DFT results

Q: What does DFT-r2SCAN give for LaCo2Cu (Pmmn)?
A: The electrons per atom (filled shells, La 5d) is 2.4, the band centre from the Fermi level (filled shells, La 5d) is -2.18 eV, the electrons per atom (filled shells, La 4f) is 0.2, the band centre from the Fermi level (filled shells, La 4f) is -1.77 eV, the electrons per atom (filled shells, Co 3d) is 7.8 and the band centre from the Fermi level (filled shells, Co 3d) is -2.36 eV.

Task: estimate the DFT-r2SCAN result for LaEu2PdPt2Pb3 (Amm2, #38).
Answer: electrons per atom (filled shells, Pb 6s) 1.5, band centre from the Fermi level (filled shells, Pb 6s) -8.85 eV, electrons per atom (filled shells, Pb 6p) 2.6 and band centre from the Fermi level (filled shells, Pb 6p) -2.51 eV

Task: estimate the DFT-r2SCAN result for Ca5MnN5 (Pbcm).
Answer: electrons per atom (filled shells, Mn 3d) 5.1, band centre from the valence band top (filled shells, Mn 3d) -3.61 eV, electrons per atom (filled shells, N 2p) 4.6 and band centre from the valence band top (filled shells, N 2p) -2.46 eV

Q: What does r²SCAN+U give for Li3BiMnO6 (C2, #5)?
A: The electrons per atom (filled shells, O 2p) is 5.0 and the band centre from the valence band top (filled shells, O 2p) is -1.79 eV.

Task: estimate the DFT-r2SCAN result for Au2InSb (Amm2, #38).
Answer: electrons per atom (filled shells, Au 5d) 9.6, band centre from the Fermi level (filled shells, Au 5d) -4.94 eV, electrons per atom (filled shells, In 5s) 1.5, band centre from the Fermi level (filled shells, In 5s) -5.15 eV, electrons per atom (filled shells, In 5p) 2.0 and band centre from the Fermi level (filled shells, In 5p) -3.92 eV

Task: estimate the r²SCAN+rVV10 result for half-Heusler LiMgBi (F-43m).
Answer: electrons per atom (filled shells, Bi 6s) 1.8, band centre from the valence band top (filled shells, Bi 6s) -10.51 eV, electrons per atom (filled shells, Bi 6p) 4.9 and band centre from the valence band top (filled shells, Bi 6p) -1.95 eV

Q: What does DFT-r2SCAN give for Tc2O3F2 (P-1, #2)?
A: The electrons per atom (filled shells, Tc 4d) is 4.8, the band centre from the valence band top (filled shells, Tc 4d) is -3.83 eV, the electrons per atom (filled shells, O 2p) is 4.8, the band centre from the valence band top (filled shells, O 2p) is -4.82 eV, the electrons per atom (filled shells, F 2p) is 5.6 and the band centre from the valence band top (filled shells, F 2p) is -5.79 eV.

Q: What does DFT-r2SCAN give for TiFeGa5 (P4/mmm, #123)?
A: The electrons per atom (filled shells, Ti 3d) is 3.0, the band centre from the Fermi level (filled shells, Ti 3d) is -2.19 eV, the electrons per atom (filled shells, Fe 3d) is 7.0, the band centre from the Fermi level (filled shells, Fe 3d) is -2.37 eV, the electrons per atom (filled shells, Ga 4s) is 1.1 and the band centre from the Fermi level (filled shells, Ga 4s) is -7.14 eV.

Q: What does DFT-r2SCAN give for MgMn2B6 (Immm, #71)?
A: The electrons per atom (filled shells, Mn 3d) is 5.8, the band centre from the Fermi level (filled shells, Mn 3d) is -2.80 eV, the electrons per atom (filled shells, B 2p) is 2.7 and the band centre from the Fermi level (filled shells, B 2p) is -5.10 eV.

Q: What does r²SCAN+U give for Ni2InSnO6 (R3, #146)?
A: The electrons per atom (filled shells, Ni 3d) is 8.1, the band centre from the Fermi level (filled shells, Ni 3d) is -3.29 eV, the electrons per atom (filled shells, In 5s) is 0.5, the band centre from the Fermi level (filled shells, In 5s) is -5.56 eV, the electrons per atom (filled shells, In 5p) is 0.7 and the band centre from the Fermi level (filled shells, In 5p) is -4.20 eV.

Task: estimate the r²SCAN+rVV10 result for Rb3Pb2PuS6 (C2/m).
Answer: electrons per atom (filled shells, Pu 5f) 5.0, band centre from the valence band top (filled shells, Pu 5f) -1.71 eV, electrons per atom (filled shells, S 3p) 4.7 and band centre from the valence band top (filled shells, S 3p) -2.01 eV

Task: estimate the r²SCAN+rVV10 result for C30H36B2O4 (P-1, #2).
Answer: electrons per atom (filled shells, C 2p) 2.9, band centre from the valence band top (filled shells, C 2p) -4.50 eV, electrons per atom (filled shells, H 1s) 0.7, band centre from the valence band top (filled shells, H 1s) -4.93 eV, electrons per atom (filled shells, B 2p) 1.3 and band centre from the valence band top (filled shells, B 2p) -5.40 eV

Task: estimate the DFT-r2SCAN result for TiNb14Mo (Cmmm, #65).
Answer: electrons per atom (filled shells, Ti 3d) 2.7, band centre from the Fermi level (filled shells, Ti 3d) -1.32 eV, electrons per atom (filled shells, Nb 4d) 4.2, band centre from the Fermi level (filled shells, Nb 4d) -1.68 eV, electrons per atom (filled shells, Mo 4d) 5.3 and band centre from the Fermi level (filled shells, Mo 4d) -1.89 eV

Task: estimate the DFT-r2SCAN result for HfZr14Nb (Amm2, #38).
Answer: electrons per atom (filled shells, Hf 5d) 3.0, band centre from the Fermi level (filled shells, Hf 5d) -1.69 eV, electrons per atom (filled shells, Zr 4d) 3.1, band centre from the Fermi level (filled shells, Zr 4d) -1.62 eV, electrons per atom (filled shells, Nb 4d) 4.3 and band centre from the Fermi level (filled shells, Nb 4d) -1.70 eV

Q: What does DFT-r2SCAN give for GdCo2Si2 (I4/mmm, #139)?
A: The electrons per atom (filled shells, Si 3p) is 2.9 and the band centre from the Fermi level (filled shells, Si 3p) is -3.67 eV.

Q: What does DFT-r2SCAN give for Y8NSe4S3 (R-3m)?
A: The electrons per atom (filled shells, S 3p) is 4.6 and the band centre from the Fermi level (filled shells, S 3p) is -5.70 eV.